Simulation summary

LiTaO3 (R3m) was studied in DFT (r2SCAN), where its nearest neighbours (Ta–O) equals 1.89 Å and its nearest neighbours (Li–O) equals 2.03 Å.
Within r²SCAN+rVV10, KNa$_2$SbBr$_6$ (R3, No. 146) is found to have a nearest neighbours (Sb–Br) of 2.78 Å, a nearest neighbours (Na–Br) of 2.89 Å and a nearest neighbours (K–Br) of 3.17 Å.
Within r²SCAN+rVV10, BaBiSb (P2$_1$/m, No. 11) is found to have a nearest neighbours (Sb–Sb) of 2.94 Å, a nearest neighbours (Bi–Bi) of 3.06 Å and a nearest neighbours (Ba–Sb) of 3.56 Å.
Within DFT (r2SCAN), Pt$_2$InS$_3$ (P$\bar{3}$m1, No. 164) is found to have a nearest neighbours (Pt–S) of 2.36 Å and a nearest neighbours (Pt–In) of 2.85 Å.
InGa2NpI6 (R3) was studied in r²SCAN+U, where its nearest neighbours (Np–I) equals 3.12 Å, its nearest neighbours (Ga–I) equals 3.24 Å and its nearest neighbours (In–I) equals 3.45 Å.
Within r²SCAN+rVV10, Rb$_6$I$_3$BrCl$_2$ (C2/m, No. 12) is found to have a nearest neighbours (Rb–Cl) of 3.34 Å, a nearest neighbours (Rb–Br) of 3.42 Å and a nearest neighbours (Rb–I) of 3.57 Å.
Within DFT (r2SCAN), Na$_6$BeS$_4$ (P6$_3$mc, No. 186) is found to have a nearest neighbours (Be–S) of 2.17 Å and a nearest neighbours (Na–S) of 2.75 Å.
FrGaP (Immm, No. 71) was studied in r²SCAN+rVV10, where its nearest neighbours (Ga–P) equals 2.30 Å and its nearest neighbours (Fr–P) equals 3.69 Å.